Calculated properties

crystal, space group, system, functional, remark, result
I4Li2Mg, #65, -, DFT-LDA, doubtful, orientationally averaged effective hole mass (harmonic average) 0.584 m_0
CrHf2N4Nb, #119, -, HSE, -, net magnetization 0.45 μB per atom
CdCoF5, #71, no spin, N12, -, electronic DOS in a window of about ±0.4 eV centered on the Fermi energy 0.675 states/eV per atom; energy difference ΔE relative to the calculation started from ferromagnetic (FM) order -350.2 meV per Co atom
Au3SnSr4, #25, -, HLE17, -, electronic DOS in a window of about ±0.2 eV centered on the Fermi energy 0.669 states/eV per atom
C4H12F4O2Se2Sn2, #2, at 1.5 GPa, r2SCAN+D3(BJ)-ATM, -, orientationally averaged effective hole mass (harmonic average) 1.975 m_0
C6H5BrN2, #2, at 1 GPa, HISS+SOC, -, calculated energy band gap 3.43 eV
LaAuTe2, R-3m, -, HSE, -, calculated energy band gap 1.47 eV
Ga4SSe4Te, #12, -, rev-vdW-DF2, -, E_f -0.40 eV/atom